Simulation summary

C₁₆H₁₂CoN₈ (P1̄, triclinic) | r2SCAN+rVV10 | gap slope with pressure -79.8 meV/GPa | calculated gap slope with log volume 1.00 eV | calculated least direct gap slope with log volume 0.99 eV | log moment slope with log volume -0.01 | hydrostatic bulk modulus 12.5 GPa
KSmPdO3 (C2/m) | r²SCAN (remark: 4f levels left out) | gap slope with pressure 6.5 meV/GPa | calculated gap slope with log volume -0.47 eV | calculated least direct gap slope with log volume -0.83 eV | hydrostatic bulk modulus 72.4 GPa
SrAl2(PO4)2F2 (P212121) | r²SCAN | gap slope with pressure 52.5 meV/GPa | calculated gap slope with log volume -6.07 eV | calculated least direct gap slope with log volume -6.19 eV | hydrostatic bulk modulus 116 GPa
HMg₂NaO₇Se₂ (Pnma, orthorhombic) | r²SCAN | gap slope with pressure -17.9 meV/GPa | calculated gap slope with log volume 1.01 eV | calculated least direct gap slope with log volume 1.01 eV | hydrostatic bulk modulus 56.2 GPa
CsSb₂Se₄ (P1̄, triclinic) | r2SCAN+rVV10 | gap slope with pressure -105 meV/GPa | calculated gap slope with log volume 2.10 eV | calculated least direct gap slope with log volume 1.93 eV | hydrostatic bulk modulus 19.9 GPa
C₂H₄LiO₅P (P2₁/c, monoclinic) | r2SCAN+rVV10 | gap slope with pressure -41.5 meV/GPa | calculated gap slope with log volume 1.13 eV | calculated least direct gap slope with log volume 0.90 eV | hydrostatic bulk modulus 27.2 GPa
HfO₅SrV (C2/c, monoclinic) | r2SCAN+U | gap slope with pressure 4.8 meV/GPa | calculated gap slope with log volume -0.49 eV | calculated least direct gap slope with log volume -0.15 eV | log moment slope with log volume 0.13 | hydrostatic bulk modulus 101 GPa
In₃ScSe₆Y₂ (C2/m, monoclinic) | r2SCAN+rVV10 | gap slope with pressure -132 meV/GPa | calculated gap slope with log volume 5.83 eV | calculated least direct gap slope with log volume 2.51 eV | hydrostatic bulk modulus 44.2 GPa
Li₂C₂O₂N₈·4H₂O (P1̄, triclinic) | r2SCAN+rVV10 | gap slope with pressure -10.1 meV/GPa | calculated gap slope with log volume 0.25 eV | calculated least direct gap slope with log volume -0.28 eV | hydrostatic bulk modulus 24.5 GPa
Mg₆S₅Se (C2/m, monoclinic) | r²SCAN | gap slope with pressure 26.4 meV/GPa | calculated gap slope with log volume -2.04 eV | calculated least direct gap slope with log volume -2.50 eV | hydrostatic bulk modulus 77.0 GPa
AgS₂O₆F₂ (silver(II) fluorosulfate) (P2₁/c, monoclinic) | r²SCAN | gap slope with pressure -27.0 meV/GPa | calculated gap slope with log volume 0.47 eV | calculated least direct gap slope with log volume 0.32 eV | log moment slope with log volume 0.03 | hydrostatic bulk modulus 17.4 GPa
BiScO3 (R3m) | r²SCAN | gap slope with pressure -19.7 meV/GPa | calculated gap slope with log volume 1.73 eV | calculated least direct gap slope with log volume 2.05 eV | hydrostatic bulk modulus 88.0 GPa
Cs3Re3S4I4 (Fm-3m) | r2SCAN+rVV10 | gap slope with pressure -152 meV/GPa | calculated gap slope with log volume 1.90 eV | hydrostatic bulk modulus 12.5 GPa
CaFSe₂Y (P4/nmm, tetragonal) | r²SCAN | gap slope with pressure -42.9 meV/GPa | calculated gap slope with log volume 2.68 eV | calculated least direct gap slope with log volume 2.96 eV | hydrostatic bulk modulus 62.4 GPa
C20H24F6N6O2Si (P-1) | r2SCAN+rVV10 | gap slope with pressure -59.1 meV/GPa | calculated gap slope with log volume 1.05 eV | calculated least direct gap slope with log volume 0.85 eV | hydrostatic bulk modulus 17.8 GPa
Mn₂MoP₁₂ (C2/c, monoclinic) | r²SCAN | gap slope with pressure 1.3 meV/GPa | calculated gap slope with log volume -0.19 eV | calculated least direct gap slope with log volume -0.63 eV | hydrostatic bulk modulus 149 GPa